Computed values

C5H2Cl2N4 [P2_12_12_1] was studied in r²SCAN+rVV10, where its mean Bader charge (C) equals 0.97 e, its mean Bader charge (H) equals 0.36 e, its mean Bader charge (N) equals -1.29 e and its mean Bader charge (Cl) equals -0.19 e.
Within r2SCAN, ScTaNi2Pt4 [Pmm2] is found to have a states at the Fermi level of 0.54 per eV per atom.
YScSn [P4/nmm] was studied in r2SCAN, where its interband ε2 (3 eV) equals 7.8 and its interband ε2 (5 eV) equals 9.6.
Within r²SCAN+rVV10 shifted to the HSE06 gap, Bi2EuMg2 [P-3m1] is found to have a refractive index at long wavelengths of 3.35, an electronic permittivity of 11.2, a refractive index at 589 nm of 3.52, a birefringence at long wavelengths of 0.122, a birefringence at 589 nm of 0.201 and an onset of direct absorption at 1 per μm of 1.04 eV.
Within r2SCAN, Co2Pt [C2/m] is found to have a magnetisation of 1.35 T and a spin polarisation at Fermi level of -68 %.
C24H36CoN2O8 [P1] was studied in r²SCAN+rVV10, where its distance to the next valence band of its spin equals 0.19 eV and its distance to the valence top of the other spin equals 0.08 eV.
Ca4Ag2AuIn [R-3m] was studied in r2SCAN, where its wavelength (dip in reflectance) equals 520 nm and its reflectance (dip in reflectance) equals 33 %.
Within r²SCAN + SOC, K2PbCdCl6 [P4mm] is found to have a valence spin splitting of 0.00 meV, a valence spin splitting coefficient α of 0.08 eV Å, a conduction spin splitting of 110 meV and a conduction spin splitting coefficient α of 0.43 eV Å.
Within HSE06, CrMnP2Sr [I-4m2] is found to have a calculated band gap of 0.00 eV.
Within r2SCAN, V4WRu [Cmmm] is found to have an interband ε2 (0.5 eV) of 60, an interband ε2 (0.75 eV) of 52, an interband ε2 (1 eV) of 48, an interband ε2 (1.25 eV) of 40, an interband ε2 (1.5 eV) of 36 and an interband ε2 (2 eV) of 37.
Within r²SCAN+rVV10, C22H32CoN2O10 [P1] is found to have a volume of 8.3 Å³ per atom.
Within r2SCAN, Ti2TaNbC4 [P2/m] is found to have an interband ε2 (0.5 eV) of 16, an interband ε2 (0.75 eV) of 8.6, an interband ε2 (1 eV) of 7.0, an interband ε2 (1.25 eV) of 7.0, an interband ε2 (1.5 eV) of 7.6 and an interband ε2 (2 eV) of 7.3.